DFT results

Within DFT (r2SCAN), the (110) surface plane of Be3WN4 [P-43m] is found to have a γ_surf of 2.25 J/m2.

La3BiMgSi3O13 [P2_1] (temperature: 300) was studied in Boltzmann equation in PET-MAD, on a structure that the potential relaxed and DFT didn't, where its wave-like tunneling fraction of κ_L at 300 K from the Boltzmann transport equation with a machine learning potential equals 49.74 %, its fractional four-phonon scattering rate Γ_4/Γ_tot of heat-carrying phonons at 300 K from the Boltzmann transport equation (BTE) using an ML interatomic potential equals 9.7 %, its phonon MFP at 50% of cumulative κ_L at 300 K from the Boltzmann transport equation with an MLIP equals 8.2 nm, its lattice thermal conductivity κ_a at 300 K (Boltzmann transport, ML potential) equals 1.04 W/(m K), its lattice thermal conductivity along the b axis at 300 K from the Boltzmann transport equation with a machine-learning potential equals 1.18 W/(m K) and its c-axis κ_lat at 300 K from Boltzmann transport with a machine-learned force field equals 1.12 W/(m K).

LiMgZnNb4N7 [R3m] was studied in DFT (r2SCAN), where its ratio of the second-largest to the largest principal plasma energy equals 1, its solar absorption efficiency of a flat surface equals 55 %, its light transmittance τ_v of a layer of thickness 10 nm under daylight illumination equals 41 %, its Q_LSP (−ε′/ε″) at 633 nm equals 0.00, its reflectance (633 nm) equals 30 % and its 633 nm reflectivity contrast between light polarizations equals 11 points.

Within DFT (r2SCAN), Ca2Pr4Zn3 [I4/mmm] (remark: 4f moments left out; the magnetic order is undecided) is found to have a magnetization M of 0.00 μB per atom.

ordered Mg3As0.5P1.5 [Ia-3] (temperature: 300) was studied in Boltzmann equation in r2SCAN, where its r2SCAN Boltzmann-equation mean phonon linewidth relative to frequency at 300 K equals 1.18 %.

Within Boltzmann transport at a constant relaxation time (r2SCAN's bands fitted to HSE06's, with spin-orbit coupling), AgCuHgSnTe4 [I-4] is found to have a doping-optimized n-type power factor at 300 K for a 10 fs scattering time of 3.4 μW/(cm K²), a (S²σ)_max for electron doping along the highest-PF axis (CRTA, τ = 10 fs, T = 300 K) of 3.6 μW/(cm K²), a maximum p-type power factor at 300 K (τ = 10 fs) of 4.5 μW/(cm K²), a p-type PF_max (best axis, 300 K, τ = 10 fs) of 4.9 μW/(cm K²), an intrinsic (undoped) thermoelectric power at 300 K of -164 μV K⁻¹ and a transport effective mass of electrons for n = 10²⁰ cm⁻³ at 300 K of 0.20 m_0.

Within PBE0, AcZrNbO6 [P-31c] is found to have a calculated E_g^dir of 6.26 eV, a calculated band gap including spin-orbit coupling of 6.12 eV, a volumetric mass density of 6.25 g/cc and a formation energy with respect to competing phases of 39 meV/atom.

Within hybrid DFT (HSE06), CdAu2SnS4 [Pmma] is found to have a calculated E_g^dir of 0.92 eV.

Within derived from HSE06, and from the Bethe-Salpeter equation (on r2SCAN's bands, from G0W0's gap), with any spin-orbit correction, SiB2C4SOClF27 [P1] (gap: G0W0) is found to have an optical gap (first bright exciton, SOC-corrected) of 5.33 eV.

K2NaSbSeS3 [Cm] was studied in r2SCAN+rVV10, where its bulk modulus B equals 21 GPa.

Ba2Nb5O9 [P4/mmm] (spin-orbit: if heavy) was studied in DFT (r2SCAN), where its r2SCAN resistivity of a square wire of width 8 nm at 300 K, including any spin-orbit correction equals 39.2 μΩ·cm.

Mg2InSbTe2 [P3m1] (start: HSE06) was studied in G₀W₀@HSE06 (with r2SCAN's spin-orbit coupling added), where its lowest direct QP gap from one-shot GW on HSE06 with spin-orbit interaction included equals 1.47 eV and its G0W0+SOC offset of the lowest direct gap above the band gap (HSE06 starting point) equals 0.00 eV.

Ge2SiO6 [P4_2/mnm] was studied in DFT (r2SCAN), where its ΔH_f equals -2.16 eV per atom.

Within Boltzmann equation in PET-MAD, on a structure that the potential relaxed and DFT didn't, with Cu's mass set to 107.9, CuBe2AlO4 [P-3m1] (temperature: 300, mass of: Cu, mass: 107.9) is found to have a coherence fraction κ_C/κ_L at 300 K (MLIP, BTE, one element's mass changed) of 0.00 %, a MLP-BTE ratio of four-phonon to total scattering for heat-conducting modes at T = 300 K, with the mass of one atomic species altered of 5.0 %, a phonon MFP at 50% κ_L accumulation at 300 K from the MLIP-based BTE with the atomic mass of one element modified of 52.4 nm, an a-axis lattice thermal conductivity at 300 K (BTE, machine-learned potential, atomic mass of one element modified) of 95.46 W/(m K), a b-axis lattice thermal conductivity κ_lat at 300 K with mass substitution on one element (machine-learned interatomic potential, phonon BTE) of 95.46 W/(m K) and a κ_lat,c (300 K, BTE, ML potential, mass substitution on one element) of 37.84 W/(m K).

Cs4SnBr6 [R-3c] was studied in DFT (r2SCAN), where its volumetric mass density equals 3.93 g/cc, its formation energy with respect to competing phases equals -15 meV/atom and its E_coh equals 3.01 eV per atom.

The (131) surface plane of HfWRe2N6 [Amm2] was studied in DFT (r2SCAN), where its γ_surf equals 2.53 J/m2.

spinel magnesium orthosilicate was studied in Boltzmann equation in r2SCAN, where its proportion of κ_L due to wave-like phonon tunnelling at 300 K (Boltzmann equation, r2SCAN) equals 2.00 %, its ratio of κ_L in the most conductive direction to that in the least conductive at 300 K (Boltzmann transport, r²SCAN) equals 1.00, its lattice thermal conductivity along the least conductive direction at 300 K (BTE, r2SCAN) equals 33.37 W/(m K), its r2SCAN Boltzmann-equation mean phonon linewidth relative to frequency at 300 K equals 0.80 % and its average κ_L (r2SCAN, 300 K) equals 33.4 W/(m K). In experiments on Mg2SiO4 (forsterite, Pnma), the thermal conductivity is 5.12 W/(m K).

Within DFT (r2SCAN), FLiBe (Li2BeF4) [Cmcm] is found to have a bulk modulus B of 64 GPa.

Within DFT (PBEsol), the (211) surface plane of LiTiZn2 [Fm-3m] is found to have a γ_surf of 1.68 J/m2.

ZnPdO3 [R-3] was studied in G₀W₀@r2SCAN, where its N_v*K* (electrons, G_0W_0) equals 6, its smallest principal electron effective mass (G₀W₀) equals 1.10 m_0, its G0W0 electron effective mass along the heaviest direction equals 1.87 m_0, its assured electron complexity factor (G0W0) equals 6 and its assured DOS mass m_d* for electrons from G₀W₀ equals 5.00 m_0.

Within DFT (r2SCAN), V6O7 [R-3] is found to have a ΔH_f of -2.42 eV per atom.

Within DFT (PBEsol), YSc3 [Cmcm] is found to have a volumetric mass density of 3.66 g/cc, a formation energy with respect to competing phases of 23 meV/atom and a DOS(E_F) of 1.82 per eV per atom.

Within r2SCAN+rVV10, Sc2Sn3Te6 [C2/m] is found to have an ε(0) of 119.3.

TlCuO [I4/m] was studied in r2SCAN+U, where its magnetization M equals 0.00 μB per atom.